Simulation summary

(010)-oriented CdO₂Zn surface in Cmc2₁, no. 36, 12.6 Å film; HSE12; calculated lowest direct band-gap energy E_dir: 1.732 eV
Ca₂CdI₆ in C2/m, no. 12; r2SCAN+D3(BJ); calculated lowest direct band-gap energy E_dir: 2.928 eV
Ag₂SrTe₂ in C2/c, no. 15; r2SCAN; calculated lowest direct band-gap energy E_dir: 1.488 eV
FI₂KSn in P2₁/m, no. 11, two-dimensional structure, 2 layers; HSE06+D3; calculated lowest direct band-gap energy E_dir: 3.458 eV
(110)-oriented CdGeN₂ surface in I4̄2d, no. 122, 5.2 Å film; HSE06; calculated lowest direct band-gap energy E_dir: 2.183 eV
(010)-oriented CdHg₂Se₄Sn surface in Pmn2₁, no. 31, 15.0 Å film; HSE06; calculated lowest direct band-gap energy E_dir: 1.547 eV
GeI₂La₂ in R3̄m, no. 166, two-dimensional structure, 3 layers; HISS; calculated lowest direct band-gap energy E_dir: 0.936 eV
Cd4S3Se in C2/m; r2SCAN; calculated lowest direct band-gap energy E_dir: 0.428 eV
(112̄0)-oriented CdPb₂STe₂ surface in P3̄m1, no. 164, 6.5 Å film; HSEsol; calculated lowest direct band-gap energy E_dir: 1.222 eV
SrSnTeO6 in P312; rVV10; calculated lowest direct band-gap energy E_dir: 2.941 eV
Cd₃SeTe₄Zn₂ in I4̄m2, no. 119; HSE06; calculated lowest direct band-gap energy E_dir: 1.576 eV
(112̄0)-oriented AlGaSe₃ surface in R3c, no. 161, 6.4 Å film; HSE06 (remark: doubtful: the cells may differ in a second way, such as a distortion that only some of them made, so their differences needn't come from the stated change); calculated lowest direct band-gap energy E_dir: 1.666 eV
(110)-oriented K₃NbSe₂Te₂ surface in Fmm2, no. 42, 12.1 Å film; HSE06; calculated lowest direct band-gap energy E_dir: 2.164 eV
Al₄InP₃Sb₂ in R3m, no. 160; HSE06; calculated lowest direct band-gap energy E_dir: 1.222 eV
AsRhS in P2₁3, no. 198; HSE06; calculated lowest direct band-gap energy E_dir: 2.273 eV
(010)-oriented Ge₃Se₃SnTe surface in Cm, no. 8, 8.1 Å film; PBEsol; calculated lowest direct band-gap energy E_dir: 0.685 eV
(112̄0)-oriented Al₃As₂InSb₂ surface in R3m, no. 160, 10.6 Å film; HSE06; calculated lowest direct band-gap energy E_dir: 1.632 eV
(100)-oriented AgO₂Rb surface in Cmcm, no. 63, 9.3 Å film; r2SCAN+rVV10; calculated lowest direct band-gap energy E_dir: 1.333 eV
Cd₃Hg₂Se₅ in R3m, no. 160; HSEsol; calculated lowest direct band-gap energy E_dir: 0.525 eV
K₂NaNbSe₄ in I4̄2m, no. 121; LDA; calculated lowest direct band-gap energy E_dir: 1.472 eV
(010)-oriented Al₂AsInP₂ surface in Cm, no. 8, 4.0 Å film; HSEsol; calculated lowest direct band-gap energy E_dir: 2.921 eV
(112̄0)-oriented HgSTe₄Zn₄ surface in R3m, no. 160, 6.4 Å film; HSE06; calculated lowest direct band-gap energy E_dir: 2.333 eV
(100)-oriented AsCa₂MgSb surface in Cmc2₁, no. 36, 6.6 Å film; HSE06; calculated lowest direct band-gap energy E_dir: 0.780 eV
(100)-oriented Hg₄MgSTe₄ surface in I4̄m2, no. 119, 9.1 Å film; N12-SX; calculated lowest direct band-gap energy E_dir: 1.259 eV
(112̄0)-oriented AuMgP surface in P3m1, no. 156, 4.1 Å film; HSE06; calculated lowest direct band-gap energy E_dir: 1.676 eV
CuGaTe₂, (110)-oriented film, about 8 Å thick, with Se for the outermost Te; HSE06; calculated lowest direct band-gap energy E_dir: 1.869 eV
Cd3O2Cl2 in P21/c, (001) surface, 14.9 Å film; HSE06; calculated lowest direct band-gap energy E_dir: 3.016 eV
ZrSnSe4 in P2/c, sheet, 2 layers; LDA; calculated lowest direct band-gap energy E_dir: 0.484 eV
Al2BP3, (100) film, about 7 Å thick (on the ordered crystal's own axes); HSE06; calculated lowest direct band-gap energy E_dir: 1.601 eV
(100)-oriented CsRbS₄Sb₂ surface in C2, no. 5, 7.9 Å film; r2SCAN; calculated lowest direct band-gap energy E_dir: 2.341 eV
Cd₄S₄TeZn in R3m, no. 160; HSE06; calculated lowest direct band-gap energy E_dir: 0.562 eV
(100)-oriented AlAs₃In₂ surface in C2, no. 5, 18.9 Å film; r2SCAN; calculated lowest direct band-gap energy E_dir: 1.178 eV